Within PBEsol ΔSCF on r2SCAN geometries, Al on Ti's site next to interstitial H in tetragonal SrTiO3 [I4/mcm] (charge 0, atom: O with 1 H at 0.97 Å, 1 Al at 1.95 Å, 1 Ti at 2.23 Å and 4 Sr at 2.65 to 3.00 Å, 1.0 Å from the defect) (remark: such values missed their lab check) is found to have an oxygen 1s core-electron binding energy minus its value at the same site in the defect-free lattice of 2.04 eV and an O 1s binding energy minus its site-averaged value in the defect-free lattice of 2.05 eV.
An O atom (bonded to 3 Si at 1.76 to 1.86 Å; 3.6 Å from the defect's centre; 3.5 Å into the amorphous SiO2 from the interface) at an O vacancy (charge +2; 2.0 Å into the amorphous SiO2 from the interface) in a stack of 4H-SiC(11-20) with an overlayer of SiO2 was studied in PBEsol ΔSCF on HSE06 geometries (remark: atoms' shifts narrowly missed their lab check; one small model of the interface; atoms move off their sites; a final state kept from drawing electrons into an empty level), where its O 1s XPS peak shift toward higher binding energy from the average position inside the amorphous SiO2 before the defect is introduced equals 2.63 eV, its O 1s core-level shift in the initial-state approximation, relative to the average for atoms inside the amorphous SiO2 in the absence of the defect equals 3.48 eV and its final-state relaxation component of the oxygen 1s photoemission shift from the average line inside the amorphous SiO2 before the defect is introduced equals -0.85 eV.
An O atom (neighbours In at 2.02 Å (which has 5 O), In at 2.05 Å (5 O), In at 2.19 Å (6 O); 2.14 Å from the defect) at an O vacancy (charge +2; the missing O was bonded to 4 In; nearest metals In at 2.3 Å, In at 2.3 Å, In at 2.5 Å, In at 2.7 Å and Ga at 3.8 Å) in a-InGaO (In:Ga = 2:1) was studied in r2SCAN ΔSCF (remark: not checked against measurements; a learned potential made the glass; without the cell's charged background, about 0.2 eV higher per unit of positive charge), where its O 1s XPS binding energy shift vs. the mean over O atoms in the defect-free film equals -0.37 eV.
Within PBEsol ΔSCF on HSE06 geometries, an O atom (bonded to 4 Hf at 2.11 to 2.32 Å; 2.5 Å from the defect's centre; 2.5 Å into the monoclinic HfO2 from the interface) at an O vacancy (charge 0; 3.5 Å into the monoclinic HfO2 from the interface) in a stack of monoclinic HfO2(001) on amorphous SiO2 (remark: atoms' shifts narrowly missed their lab check; one small model of the interface) is found to have an O 1s binding energy shift with respect to the average peak position within the monoclinic HfO2 without the defect of 0.60 eV, an initial-state binding-energy shift ΔE_init of O 1s w.r.t. the interior average of pristine monoclinic-phase HfO2 of 0.60 eV and a final-state binding-energy shift ΔE_final of O 1s w.r.t. the interior average of pristine monoclinic-phase HfO2 of 0.00 eV.
Within r2SCAN ΔSCF on HSE06 geometries, an O atom (bonded to 2 Si at 1.72 to 1.80 Å and 1 Ga at 1.96 Å; 0.8 Å from the defect's centre; 1.4 Å into the amorphous SiO2 from the interface at the N face (000-1) of GaN) at an O vacancy (charge +2; 1.7 Å into the amorphous SiO2 from the interface at the N face (000-1) of GaN) in a stack of SiO2 on the polar faces of GaN (remark: atoms' shifts narrowly missed their lab check; one small model of the interface; atoms move off their sites) is found to have an O 1s BE shift vs. the same atom without the defect of 3.77 eV.
An O atom (neighbours Ga at 1.86 Å (which has 5 O), In at 2.15 Å (6 O), In at 2.15 Å (6 O), In at 2.27 Å (6 O)) in a-InGaO (In:Ga = 3:1) (no defects, quench #6) was studied in LAK ΔSCF on r2SCAN geometries (remark: not checked against measurements; a learned potential made the glass), where its O 1s XPS binding energy shift vs. the mean over O atoms in the defect-free film equals 0.16 eV.
Within r2SCAN ΔSCF, an O atom (neighbours In at 2.10 Å (which has 5 O), In at 2.12 Å (4 O), Zn at 2.18 Å (4 O), In at 2.27 Å (5 O); 2.89 Å from the defect) at an O vacancy (charge 0; the missing O was bonded to 3 In and 1 Zn; nearest metals In at 1.2 Å, In at 2.2 Å, In at 2.4 Å, Zn at 2.6 Å and In at 3.6 Å) in a-InZnO (In:Zn = 2:1) (remark: not checked against measurements; a learned potential made the glass; it may ionize in a larger cell) is found to have an O 1s XPS binding energy shift vs. the mean over O atoms in the defect-free film of 0.35 eV.
An O atom (bonded to 1 W at 1.82 Å, 1 Ga at 1.94 Å and 1 In at 2.40 Å; bonded to the added W; 2.5 Å into the amorphous InGaZnO4 from the interface) at W on Ga's site with added F (charge +2; at the interface) in a stack of a-Al2O3/a-InGaZnO4 stack was studied in HSE06 ΔSCF (remark: atoms' shifts narrowly missed their lab check; one small model of the interface; includes a wider rearrangement of the stack; atoms move off their sites), where its O 1s XPS peak shift toward higher binding energy from the average position inside the amorphous InGaZnO4 before the defect is introduced equals 1.94 eV.
Within LAK ΔSCF on r2SCAN geometries, an O atom (neighbours Ga at 1.94 Å (which has 5 O), In at 2.13 Å (5 O), Ga at 2.15 Å (5 O), In at 2.18 Å (6 O); 2.41 Å from the defect) at an O vacancy holding one H (charge +1; as H on metal; the missing O was bonded to 1 In, 2 Ga and 1 Zn; nearest metals Ga at 1.8 Å, Zn at 2.1 Å, Ga at 2.3 Å, In at 2.4 Å and Ga at 3.5 Å) in amorphous In-Ga-Zn-O (In:Ga:Zn = 1:4:1) (remark: not checked against measurements; a learned potential made the glass; without the cell's charged background, about 0.2 eV higher per unit of positive charge) is found to have an O 1s XPS binding energy shift vs. the mean over O atoms in the defect-free film of 0.31 eV.
An O atom (bonded to 1 Si at 1.69 Å and 2 Hf at 2.13 to 2.19 Å; 5.4 Å from the defect's centre; 3.1 Å into the amorphous HfSiO4 from the interface) at an O vacancy (charge 0; 2.8 Å into the amorphous HfSiO4 from the interface) in a stack of HfSiO4/Si(001) was studied in r2SCAN ΔSCF on HSE06 geometries (remark: atoms' shifts narrowly missed their lab check; one small model of the interface; includes a wider rearrangement of the stack; atoms move off their sites), where its O 1s BE shift vs. the same atom without the defect equals 1.09 eV.
An O atom (neighbours Zn at 1.94 Å (which has 4 O), Zn at 1.97 Å (4 O), Zn at 2.00 Å (4 O), In at 2.19 Å (4 O); 3.15 Å from the defect) at an O vacancy (charge 0; the missing O was bonded to 1 In and 3 Zn; nearest metals Zn at 1.6 Å, In at 1.6 Å, Zn at 2.2 Å, Zn at 2.8 Å and In at 3.3 Å) in amorphous In-Zn oxide (In:Zn = 1:2) was studied in HSE06 ΔSCF on r2SCAN geometries (remark: not checked against measurements; a learned potential made the glass; it may ionize in a larger cell), where its O 1s XPS binding energy shift vs. the mean over O atoms in the defect-free film equals -0.28 eV.
Within HSE06 ΔSCF on r2SCAN+rVV10 geometries, an O atom (in C4H10AlO; bonded to C and Al, and to Si of the surface) of the adsorbed product of the step AlMe2(OiPr) → AlMe(OiPr)* + Me* on bare β-Si3N4 (0001) surface (coverage = 0.67/nm2) (remark: not checked against measurements; the surface is metastable, as it has a lower form; the product may have lower forms) is found to have an O 1s XPS chemical shift vs. the O atom bonded to C and Al in gas-phase dimethylaluminium isopropoxide (DMAI) of 1.59 eV.
Within r2SCAN ΔSCF on HSE06 geometries, an O atom (bonded to 3 Hf at 2.00 to 2.14 Å; 2.7 Å from the defect's centre; 5.0 Å into the amorphous HfO2 from the interface) at interstitial H (charge +1; 5.7 Å into the amorphous HfO2 from the interface) in a stack of amorphous HfO2 on amorphous InGa3Zn2O8 (remark: atoms' shifts narrowly missed their lab check; one small model of the interface; includes a wider rearrangement of the stack) is found to have an O 1s XPS peak shift toward higher binding energy from the average position inside the amorphous HfO2 before the defect is introduced of 0.20 eV.
Within PBEsol ΔSCF on HSE06 geometries, an O atom (bonded to 1 Al at 1.86 Å and 2 Zr at 2.09 to 2.14 Å; 0.3 Å from the defect's centre; 0.1 Å into the amorphous ZrO2 from the interface) at an O vacancy (charge +2; 0.1 Å into the amorphous Al2O3 from the interface) in a stack of a-ZrO2/a-Al2O3 stack (remark: atoms' shifts narrowly missed their lab check; one small model of the interface; includes a wider rearrangement of the stack; atoms move off their sites; the defect has rebonded away from its first site) is found to have an O 1s BE shift vs. the same atom without the defect of 1.39 eV, an initial-state O 1s binding energy shift relative to the same atom in the defect-free structure of 1.02 eV and a core-hole screening contribution to the O 1s shift with respect to the same atom in the absence of the defect of 0.37 eV.
Within PBEsol ΔSCF on r2SCAN+rVV10 geometries, an O atom (bonded to C) of intact adsorbed CO2 on clean Si0.5Ge0.5(100)-p(2×2) with buckled dimers (coverage = 0.82/nm2) (remark: not checked against measurements; one random arrangement of the alloy; less sure, as electrons probably drifted into a level that the hole pulls down) is found to have an O 1s XPS chemical shift referenced to the O atom bonded to C in the free CO2 molecule of -5.30 eV.
An O atom (of a hydroxyl; neighbours In at 2.23 Å (which has 5 O), In at 2.23 Å (5 O), In at 2.27 Å (6 O); H at 0.988 Å; 0.99 Å from the defect) at interstitial H (charge +1; as a hydroxyl; nearest metals In at 2.6 Å, In at 2.8 Å, In at 2.9 Å, In at 2.9 Å and In at 3.1 Å) in a-InZnO (In:Zn = 5:1) was studied in HSE06 ΔSCF on r2SCAN geometries (remark: a learned potential made the glass; without the cell's charged background, about 0.2 eV higher per unit of positive charge), where its O 1s XPS binding energy shift vs. the mean over O atoms in the defect-free film equals 1.95 eV.
Within HSE06 ΔSCF, an O atom (bonded to 1 Si at 1.63 Å and 2 Al at 1.84 to 2.15 Å; 2.7 Å from the defect's centre; 0.3 Å into the amorphous SiO2 from the interface) at an O vacancy with added 2 H (charge 0; 1.3 Å into the amorphous Al2O3 from the interface) in a stack of a-Al2O3/a-SiO2 stack (remark: atoms' shifts narrowly missed their lab check; one small model of the interface) is found to have an O 1s BE shift vs. the same atom without the defect of -0.30 eV.
Within PBEsol ΔSCF on HSE06 geometries, an O atom (bonded to 1 S at 1.53 Å and 1 Ga at 1.92 Å with an angle of 131°; bonded to the added S; 3.4 Å into the amorphous InGaZnO4 from the interface) at an O vacancy with added S (charge +6; 2.8 Å into the amorphous InGaZnO4 from the interface) in a stack of amorphous SiO2 on amorphous InGaZnO4 (remark: atoms' shifts narrowly missed their lab check; one small model of the interface; includes a wider rearrangement of the stack; an unsure alignment; atoms move off their sites; the passivant doesn't stay bonded at the defect) is found to have an O 1s BE shift vs. the same atom without the defect of 2.17 eV, an initial-state O 1s binding energy shift relative to the same atom in the defect-free structure of 1.74 eV and a core-hole screening contribution to the O 1s shift with respect to the same atom in the absence of the defect of 0.43 eV.
Within PBEsol ΔSCF on r2SCAN+rVV10 geometries, an O atom (in OH; bonded to H, and to C of the surface) of reacted atomic O (turned into OH (with H from the slab, on C)) on monolayer-H-terminated diamond(111) (one H per top C) (coverage = 1.14/nm2) (remark: not checked against measurements; other products may be lower) is found to have a XPS chemical shift of O 1s vs. O bonded to 2 H in H2O(g) of -3.39 eV.
An O atom (bonded to 1 S at 1.50 Å and 1 Zn at 2.04 Å with an angle of 128°; bonded to the added S; 1.5 Å into the amorphous InGa3Zn2O8 from the interface) at an O vacancy with added S (charge +6; 0.3 Å into the amorphous InGa3Zn2O8 from the interface) in a stack of a-Al2O3/a-InGa3Zn2O8 stack was studied in r2SCAN ΔSCF on HSE06 geometries (remark: atoms' shifts narrowly missed their lab check; one small model of the interface; includes a wider rearrangement of the stack; an unsure alignment; atoms move off their sites; the passivant doesn't stay bonded at the defect), where its O 1s BE shift vs. the same atom without the defect equals 2.69 eV.
Within r2SCAN ΔSCF on HSE06 geometries, an O atom (bonded to 3 Al at 1.78 to 2.01 Å and 1 Hf at 2.66 Å; 2.4 Å from the defect's centre; 1.5 Å into the amorphous Al2O3 from the interface) at an O vacancy (charge 0; 0.3 Å into the amorphous Al2O3 from the interface) in a stack of amorphous HfO2 on amorphous Al2O3 (remark: atoms' shifts narrowly missed their lab check; one small model of the interface) is found to have an O 1s XPS peak shift toward higher binding energy from the average position inside the amorphous Al2O3 before the defect is introduced of 0.24 eV.
Within PBEsol ΔSCF on r2SCAN geometries, an O atom (bonded to 2 Hf at 2.00 to 2.07 Å and 1 Mo at 2.20 Å; 2.8 Å from the defect's centre; 2.0 Å into the monoclinic HfO2(010) from the electrode's outer plane) at Si on Mo's site (0.4 Å into the electrode from the electrode's outer plane) in a stack of Mo(110)/m-HfO2(010)/Mo(110) (+5.6 O/nm²) (remark: atoms' shifts narrowly missed their lab check; one small model of the interface; includes a wider rearrangement of the stack) is found to have an O 1s BE shift vs. the same atom without the defect of -0.26 eV, an initial-state O 1s binding energy shift relative to the same atom in the defect-free structure of -0.35 eV and a core-hole screening contribution to the O 1s shift with respect to the same atom in the absence of the defect of 0.09 eV.
Within HSE06 ΔSCF on r2SCAN geometries, an O atom (of a hydroxyl; neighbours Zn at 1.97 Å (which has 4 O), In at 2.14 Å (5 O), In at 2.55 Å (6 O); H at 0.974 Å; 0.97 Å from the defect) at interstitial H (charge +1; as a hydroxyl; nearest metals Zn at 2.3 Å, Ga at 2.6 Å, In at 2.6 Å, In at 2.7 Å and Ga at 2.9 Å) in amorphous In-Ga-Zn oxide (In:Ga:Zn = 2:3:1) (remark: a learned potential made the glass; without the cell's charged background, about 0.2 eV higher per unit of positive charge) is found to have an O 1s XPS binding energy shift vs. the mean over O atoms in the defect-free film of 1.54 eV.
Within r2SCAN ΔSCF, an O atom (bonded to 3 Al at 1.80 to 1.90 Å; 3.8 Å into the amorphous Al2O3 from the electrode's outer plane) in a stack of amorphous Al2O3 film with TaN(001) top and bottom electrodes (remark: atoms' shifts narrowly missed their lab check; one small model of the interface; the stack has a lower, rebuilt form; the shift's zero is unsure by a few tenths of an eV) is found to have an EB − ⟨EB⟩ for O 1s (average taken in amorphous Al2O3, 3–5.5 Å from the metal) of -0.61 eV.
The Zr_Hf-Zr_Hf complex in monoclinic HfO2 (charge 0, atom: O with 2 Zr at 2.15 to 2.25 Å and 2 Hf at 2.16 to 2.23 Å, 2.2 Å from the defect) was studied in PBEsol ΔSCF on r2SCAN geometries (remark: such values missed their lab check), where its oxygen 1s core-electron binding energy minus its value at the same site in the defect-free lattice equals -0.02 eV and its O 1s binding energy minus its site-averaged value in the defect-free lattice equals 0.22 eV.
Within PBEsol ΔSCF on r2SCAN+rVV10 geometries, an O atom (in C3MnO3; bonded to C; one of 3 alike) of the adsorbed product of the step O-H* + Mn(MeCp)(CO)3 → O-Mn(CO)3* + MeCpH on α-cristobalite SiO2(101) with 4.9 single silanols per nm² (coverage 0.61 per nm²) (remark: not checked against measurements; the product may have lower forms) is found to have a core-level O 1s binding-energy shift (relative to O bonded to C in gaseous Mn(MeCp)(CO)3) of 0.11 eV.
Within PBEsol ΔSCF on r2SCAN+rVV10 geometries, an O atom (bonded to C and Al, and to Si of the surface) of intact adsorbed AlMe2(OiPr) on clean NiSi(010) (Pnma setting, b the shortest axis) (coverage = 0.44/nm2) (remark: not checked against measurements; the thin slab distorts; the surface is metastable, as it has a lower form; at best metastable, as a reacted form is lower) is found to have a core-level O 1s binding-energy shift (relative to O bonded to C and Al in gaseous AlMe2(OiPr), after adding the adsorbate-free surface's work function) of 0.48 eV.
An O atom (in C4H11O3P; bonded to P, and to Si of the surface) of reacted BuPO3H2 (bonded to the surface, from which Cl came loose) on Si(100)-(2×1) with the dangling bond of every dimer atom saturated by one Cl (coverage = 0.42/nm2) was studied in PBEsol ΔSCF on r2SCAN+rVV10 geometries (remark: not checked against measurements; other products may be lower), where its core-level O 1s binding-energy shift (relative to O bonded to P in gaseous BuPO3H2) equals 1.63 eV.
An O atom (bonded to 2 Al at 1.84 to 1.87 Å and 1 Ga at 1.85 Å; 3.0 Å from the defect's centre; 0.8 Å into the amorphous Al2O3 from the interface at the Ga face (0001) of Al0.25Ga0.75N) at a Ga dangling bond (backed by three N) with added OH (charge 0; 0.3 Å into the amorphous Al2O3 from the interface at the Ga face (0001) of Al0.25Ga0.75N) in a stack of Al2O3 on Al0.25Ga0.75N(0001) was studied in HSE06 ΔSCF (remark: atoms' shifts narrowly missed their lab check; one small model of the interface; the glass has partly ordered), where its O 1s BE shift vs. the same atom without the defect equals -0.35 eV.
A Pt_Ti center in rutile TiO2 (charge -2, atom: O with 2 Ti at 1.89 Å and 1 Pt at 2.05 Å, 2.1 Å from the defect) was studied in PBEsol ΔSCF on r2SCAN geometries (remark: such values missed their lab check; the ground state's spin is unsure; less sure, as charge may have moved towards the hole), where its O 1s binding energy shift with respect to the pristine bulk equals 0.34 eV.
An O atom (in ClH2OSi; bonded to H and Si; donating an H bond to O) of the adsorbed product of the step O-SiHCl2* + H2O → O-SiHCl(OH)* + HCl (earlier: SiHCl3 binds at O-H and loses Cl as HCl) on amorphous InGaZnO4 with a surface OH density of 6.9 nm⁻² (coverage = 0.86/nm2) was studied in PBEsol ΔSCF on r2SCAN+rVV10 geometries (remark: not checked against measurements; one small patch, and a learned potential made the glass; the surface is metastable, as it has a lower form; the product may have lower forms), where its XPS chemical shift of O 1s vs. O bonded to 2 H in H2O(g) equals -3.30 eV.
Within LAK ΔSCF on r2SCAN geometries, an O atom (of a hydroxyl; neighbours Ga at 2.01 Å (which has 5 O), In at 2.13 Å (5 O), In at 2.44 Å (6 O); H at 0.982 Å; 0.98 Å from the defect) at interstitial H (charge -1; as a hydroxyl; nearest metals Ga at 2.3 Å, Ga at 2.5 Å, In at 2.6 Å, Ga at 2.6 Å and In at 2.9 Å) in amorphous In-Ga oxide (In:Ga = 1:1) (remark: a learned potential made the glass; metals trap two of the electrons, and in HSE06 such forms are almost never as stable as charge +1; includes a lasting rearrangement of the glass; without the cell's charged background, about 0.2 eV higher per unit of positive charge) is found to have an O 1s XPS binding energy shift vs. the mean over O atoms in the defect-free film of 0.97 eV.